Calculated properties

KSbS2 (Cc) / r2SCAN+rVV10 / ρ_calc: 3.14 g/cc / decomposition energy (negative if stable): 27 meV atom⁻¹ / atomization energy per atom: 3.31 eV atom⁻¹; vs expt.: KSbS2 (C2/c): density = 3.19 g/cm³ (direct density measurement)
Cs4Ti2S7 (C2) / r2SCAN+rVV10 / ρ_calc: 3.68 g/cc / decomposition energy (negative if stable): 17 meV atom⁻¹ / atomization energy per atom: 4.18 eV atom⁻¹
Ca2Fe2RuO8 (C2) / DFT (r2SCAN) / ρ_calc: 4.48 g/cc / atomization energy per atom: 5.28 eV atom⁻¹
NbNI (P4/nmm) / r2SCAN+rVV10 / ρ_calc: 6.39 g/cc / decomposition energy (negative if stable): 193 meV atom⁻¹ / atomization energy per atom: 5.16 eV atom⁻¹
ScMn3FePt5 (I4_1md) / DFT (r2SCAN) / ρ_calc: 13.66 g/cc / decomposition energy (negative if stable): 104 meV atom⁻¹ / atomization energy per atom: 5.40 eV atom⁻¹ / DOS at the Fermi level: 0.37 per eV per atom
Mn7Ni2Bi8 (P-3m1) / r2SCAN+rVV10 / ρ_calc: 9.53 g/cc / decomposition energy (negative if stable): 74 meV atom⁻¹ / atomization energy per atom: 3.23 eV atom⁻¹ / DOS at the Fermi level: 0.55 per eV per atom
Sb4H3Cl9 (Pm) / r2SCAN+D4 / ρ_calc: 3.03 g/cc / decomposition energy (negative if stable): 84 meV atom⁻¹
Sc3Zr2Ru2Al3 (P4/mmm), no spin / DFT (r2SCAN) / ρ_calc: 5.46 g/cc / atomization energy per atom: 5.25 eV atom⁻¹ / DOS at the Fermi level: 0.365 per eV per atom
Cu2ZnO4 (P2/c) / DFT (r2SCAN) / ρ_calc: 5.50 g/cc / decomposition energy (negative if stable): 126 meV atom⁻¹ / atomization energy per atom: 3.75 eV atom⁻¹
MnNiPt (Pnma) / DFT (PBE) / ρ_calc: 12.89 g/cc / decomposition energy (negative if stable): 32 meV atom⁻¹ / atomization energy per atom: 5.01 eV atom⁻¹ / DOS at the Fermi level: 0.87 per eV per atom
SrHgO2 (R-3m) / r2SCAN+rVV10 / ρ_calc: 6.69 g/cc / decomposition energy (negative if stable): -131 meV atom⁻¹ / atomization energy per atom: 3.97 eV atom⁻¹
SmRhBi (P-62m) / DFT (r2SCAN) / ρ_calc: 11.16 g/cc / decomposition energy (negative if stable): -4 meV atom⁻¹ / DOS at the Fermi level: 0.48 per eV per atom